DFT results

At the rev-vdW-DF2 level, Mo(N(CH3)2)4 adsorbed on Mo(110) precovered with 4.6 O per nm² (surface cell area 1.75 nm²) shows a shortest bond between an Mo atom of the adsorbate and an Mo atom of the surface of 2.72 angstrom, a minimum bond length from adsorbed-species nitrogen to surface molybdenum of 2.19 angstrom, a maximum Mo–N bond distance in the adsorbate of 2.16 angstrom and a maximum C–N bond distance in the adsorbate of 1.48 angstrom.